We ran r²SCAN on PdIrRhNi (space group P4mm) and found that its PDOS(EF) of nickel 3d orbitals per eV per atom of Ni is 0.96, its PDOS(EF) of rhodium 4d orbitals per eV per atom of Rh is 1.10, its PDOS(EF) of iridium 5d orbitals per eV per atom of Ir is 1.03 and its PDOS(EF) of palladium 4d orbitals per eV per atom of Pd is 0.66.
We ran r²SCAN on Ir4RhTi5 (space group P4/mmm) and found that its PDOS(EF) of titanium 3d orbitals per eV per atom of Ti is 1.27, its PDOS(EF) of rhodium 4d orbitals per eV per atom of Rh is 0.43 and its PDOS(EF) of iridium 5d orbitals per eV per atom of Ir is 0.37.
When BiLa4Sb2Se (space group P2/m) is calculated with r2SCAN+rVV10, the PDOS(EF) of selenium 4p orbitals per eV per atom of Se is 0.039.
When Rh6CaSi3As (space group P-6m2) is calculated with r²SCAN, the PDOS(EF) of calcium 3d orbitals per eV per atom of Ca is 0.20, the PDOS(EF) of rhodium 4d orbitals per eV per atom of Rh is 0.39, the PDOS(EF) of silicon 3p orbitals per eV per atom of Si is 0.17, the PDOS(EF) of arsenic 4s orbitals per eV per atom of As is 0.088 and the PDOS(EF) of arsenic 4p orbitals per eV per atom of As is 0.15.
We ran r²SCAN on AuY2Se (space group Cmcm) and found that its PDOS(EF) of yttrium 4d orbitals per eV per atom of Y is 0.71, its PDOS(EF) of gold 5d orbitals per eV per atom of Au is 0.065 and its PDOS(EF) of selenium 4p orbitals per eV per atom of Se is 0.057.
When Ga3Mn5Ge2 (space group Cmcm) is calculated with r²SCAN, the PDOS(EF) of manganese 3d orbitals per eV per atom of Mn is 0.85, the PDOS(EF) of gallium 4s orbitals per eV per atom of Ga is 0.046, the PDOS(EF) of gallium 4p orbitals per eV per atom of Ga is 0.29, the PDOS(EF) of germanium 4s orbitals per eV per atom of Ge is 0.044 and the PDOS(EF) of germanium 4p orbitals per eV per atom of Ge is 0.25.
We ran r²SCAN on Zn8Ni (space group I4/mmm) and found that its PDOS(EF) of nickel 3d orbitals per eV per atom of Ni is 0.27 and its PDOS(EF) of zinc 3d orbitals per eV per atom of Zn is 0.005.
We ran r²SCAN on In12Pt7Sr2 (space group P-6) and found that its PDOS(EF) of strontium 4d orbitals per eV per atom of Sr is 0.25, its PDOS(EF) of platinum 5d orbitals per eV per atom of Pt is 0.19, its PDOS(EF) of indium 5s orbitals per eV per atom of In is 0.055 and its PDOS(EF) of indium 5p orbitals per eV per atom of In is 0.29.